Simulation summary

cubic BAs [F-43m], interstitial Mn | r2SCAN meta-GGA (remark: a lower state may be missing) | unpaired electrons (charge +2): 5 | unpaired electrons (charge +1): 4 | unpaired electrons (charge 0): 3 | unpaired electrons (charge -1): 2 | local moment on the Mn atom (charge +2, in its PAW sphere): 3.61 μB | local moment on the Mn atom (charge +1, in its PAW sphere): 3.07 μB
monoclinic ZrO2(-111) hydroxylated to 4.5 bridged OH groups/nm², C atom (bonded to 3 H and Si; one of 3 alike) of intact adsorbed SiMe3(OEt), adsorbate coverage of 0.75 per nm² | r²SCAN ΔSCF on r²SCAN+rVV10 geometries (remark: not checked against measurements; a bond of the surface opens) | core-level C 1s binding-energy shift (relative to C bonded to 3 H and Si in gaseous SiMe3(OEt)): -0.23 eV | initial-state part of the C 1s shift (relative to C bonded to 3 H and Si in gaseous SiMe3(OEt)): 0.91 eV | final-state (screening) part of the C 1s shift (relative to C bonded to 3 H and Si in gaseous SiMe3(OEt)): -1.14 eV
freestanding Hf0.5Zr0.5O2 membrane with (-111) faces and 5 cation layers, derived from the monoclinic P21/c polymorph, alternating Hf/Zr layers, coverage of 5 H2O per 44 Å² surface cell on each side | LDA on r²SCAN+rVV10 geometries (remark: not checked against measurements; some molecules are loosely bound and turn easily; sensitive to the arrangement of H) | magnitude of the difference between its faces' vacuum levels: 0.19 eV
B in a subsurface interstitial site of stepped Ru(10-15), 1.0 B atoms/nm², lowest-energy site within 2.15 Å below the surface | rev-vdW-DF2 | height of B above the clean surface's top atoms: -2.18 Å | distance from B to the nearest Ru: 1.97 Å | Bader charge of B: 0.15 e
B4 ZnO, vacancy–N defect pair (v(Zn)–N(O)), charge -2, Cs symmetry, local vibrational mode: the 2nd highest of 3, mainly a stretch of Zn-N | HSE06 at r²SCAN's lattice (remark: its lab check passed, but had no case like this) | harmonic wavenumber: 647 cm-1
bare (11-20)-oriented 4H-SiC, etch step CF3I(g) → CF2 (near the surface, with no covalent bond to it) + F (on 1 Si) + I (on 1 C and 1 Si) (CF3I breaking its C-I bond), 1.07 nm² supercell | HSE06-D3(BJ)//r²SCAN+rVV10 (remark: not checked against measurements) | adsorption energy before reaction (negative if bound): -1.16 eV | reaction energy (from the separated reactants to the product): -1.64 eV
ordered In0.25Al0.75P [P-43m], Ca-on-Al substitution (Ca(Al)), alloy with ordered site occupancies | HSE06 hybrid DFT (remark: not converged with the cell's size; the host's gap may be too narrow; not checked against measurements) | transition level above valence band (0/-1): 0.36 eV | transition level below conduction band (0/-1): 2.05 eV
Ti(0001) with 3.4 I per nm² on its terrace, etch step *TiI + *I → TiI2(g) (the Ti is an adatom, and takes I from the terrace), 1.19 nm² cell | rev-vdW-DF2//r²SCAN+rVV10 (remark: not checked against measurements; its electronic state is in doubt; r2SCAN+rVV10's magnetism here may be an artefact; the product is barely a minimum) | reaction energy (to the adsorbed products, before desorption): -0.11 eV
antipolar orthorhombic (Pbca) HfO2 with Y on 12.5% of the cation sites and compensating vacancies on 3.12% of the O sites, with the dopants clustered on neighbouring sites, no external stress, supercell composition Hf28Y4O62 | r2SCAN meta-GGA (remark: not checked against measurements) | calculated band gap (counting any defect levels): 4.6 eV
monoclinic HfO2 [P21/c], Sn on Hf's site next to interstitial N, charge 0, spin 1/2, about C1 symmetry, nucleus: O with 1 Sn at 2.02 Å and 2 Hf at 2.02 to 2.13 Å, 2.76 Å from the atom with the most spin | r²SCAN on HSE06 geometries | quadrupole coupling eQVzz/h of ¹⁷O: -2.43 MHz | net spin on the atom (in its Voronoi cell): 0.023 electrons
β-Si3N4(0001) surface with 6.0 NH2 groups and 6.0 NH groups per nm², etch step (*N)2(*NH)SiCl + H2O(g) → (*N)2(*NH)Si(OH) + HCl(g) (H2O replacing Cl), cell area 1.50 nm² | r²SCAN+rVV10 (remark: not checked against measurements; a better way to the gas may need less) | desorption energy of the gaseous product: 0.32 eV
bare alpha-Al2O3 (1-102), C atom (in C5H7O2; bonded to 3 H and C; one of 2 alike) of reacted acetylacetone (enol) (split into C5H7O2 (on Al) and H (on O)), adsorbate coverage of 0.82 per nm² | r²SCAN on r²SCAN+rVV10 geometries (remark: other products may be lower) | Bader charge of C (ground state): 0.05 e | Bader charge of C (with the core hole, counting its charge): -1.12 e | adsorbate's gain of Bader electrons with the core hole (which overstates the charge transfer): 0.08 | range of the initial-state C 1s shifts over the like atoms (highest less lowest): 0.23 eV